compound; case; method; remark; frequency ν of the softest of the three localized P modes with the host held fixed [cm^-1]; second lowest of the three P normal-mode frequencies in a rigid host [cm^-1]; P local vibrational mode (LVM) frequency, highest of three, host frozen [cm^-1]
P adatom on the ferromagnetic Ni(100) surface; 1.8 phosphorus atoms per square nanometre, energetically most favourable site; rev-vdW-DF2; -; 273; 276; 292
interstitially dissolved phosphorus just under the stepped (211) face of iridium; P in its lowest-energy position at depths up to 2.15 Å, 1.4 atoms nm⁻²; rev-vdW-DF2; "a host atom moved far off its site; metastable, as a structure with a displaced host atom lies lower"; 261; 377; 435